## trigonal Ta2CaO6 in P-3, #147, (01-11) surface plane
DFT (r2SCAN) results
surface energy: 0.80 J/m2

## CsYHf2O6 in P-4
r2SCAN0, of the electrons alone, at long wavelengths results
refractive index: 1.725
birefringence: 0.090